{"formula": "Ag2Au9Sn", "sg": "P4/mmm", "xc": "r²SCAN", "N(EF) including spin-orbit coupling [per eV per atom]": 0.36}
{"formula": "Hf6MnFe5", "sg": "Immm", "xc": "r²SCAN", "N(EF) including spin-orbit coupling [per eV per atom]": 0.21, "E_coh with spin-orbit coupling [eV/atom]": 5.32}
{"formula": "La2AsTe", "sg": "R-3m", "xc": "r²SCAN+rVV10", "N(EF) including spin-orbit coupling [per eV per atom]": 0.44}
{"formula": "Ca2Ga2Sn", "sg": "Cmmm", "xc": "r²SCAN", "N(EF) including spin-orbit coupling [per eV per atom]": 0.39}